DFT results

At the mBEEF level, Sb on the Fe site in L12 FePd3 (with 11.1% antimony) shows a density of states within about 0.4 eV of the Fermi level of 0.746 states/eV per atom, a spin polarisation near the Fermi level of -48.06 %, a net spin moment of the cell of 35.97 μB and a largest spin moment on one atom of 3.538 μB. According to LDA, N on the Ge site (site 3 of 6) in Sn3Ge3Si [Cm] (with 16.7% nitrogen) has a density of states within about 0.4 eV of the Fermi level of 0.206 states/eV per atom. At the OFR2 level, Ti7CuAl6 [P2/m] shows a density of states within about 0.4 eV of the Fermi level of 0.901 states/eV per atom. At the HSE06 level, a neutral Pd antisite on the Se site in Pd3Se2 [R32] (45 atoms/cell) shows a density of states within about 0.4 eV of the Fermi level of 0.379 states/eV per atom. At the r2SCAN+D3(BJ)-ATM level, P substituting for Se (site 1 of 3) in Nb2W2S5Se3 [Pm] (1 in 6) shows a density of states within about 0.4 eV of the Fermi level of 0.471 states/eV per atom. According to HISS, Al substituting for Si in Nb2Cr3Si [P63/mmc] (1 in 6) has a density of states within about 0.4 eV of the Fermi level of 0.290 states/eV per atom. According to r²SCAN, a neutral Zn vacancy in La5Ag2Zn [I4/mcm] (32 atoms/cell) has a density of states within about 0.4 eV of the Fermi level of 1.123 states/eV per atom. At the rVV10 level, a neutral Pt vacancy (next to 6 Te) in PtSeTe [P-3m1] (36 atoms/cell) shows a density of states within about 0.4 eV of the Fermi level of 0.449 states/eV per atom. According to rev-vdW-DF2, a neutral Nb vacancy in NbV2 [Fd-3m] (24 atoms/cell) (remark: doubtful: the average over energy may be far from the value at the Fermi level itself, and can even change the other way) has a density of states within about 0.4 eV of the Fermi level of 1.343 states/eV per atom. At the rVV10 level, PtCu3Al4 [Im-3m] shows a density of states within about 0.4 eV of the Fermi level of 0.247 states/eV per atom. At the r²SCAN level, Au on the Pd site (site 1 of 4) in CoPdNi [P3m1] (with 25% gold) (remark: doubtful) shows a density of states within about 0.4 eV of the Fermi level of 0.988 states/eV per atom and a net spin moment of the cell of 11.94 μB. At the HSE06 level, Zn on the Cu site in SrNiCuGa [R3m] (1 of 8 replaced) shows a density of states within about 0.4 eV of the Fermi level of 0.425 states/eV per atom. According to MS0, Mn2Si3Ge [Amm2] has a density of states within about 0.4 eV of the Fermi level of 0.179 states/eV per atom, a spin polarisation near the Fermi level of 83.83 % and a largest spin moment on one atom of 1.080 μB. At the HSE03 level, La4BiAsSe2 [P2/m] shows a density of states within about 0.4 eV of the Fermi level of 0.377 states/eV per atom. At the OFR2 level, a neutral Hf antisite on the Ba site in BaHfAs2 [R-3m] (28 atoms/cell) shows a density of states within about 0.4 eV of the Fermi level of 0.269 states/eV per atom. According to r2SCAN+rVV10, a neutral Ti antisite on the Zr site in HfZr2Ti2N5 [Immm] (50 atoms/cell) has a density of states within about 0.4 eV of the Fermi level of 0.405 states/eV per atom.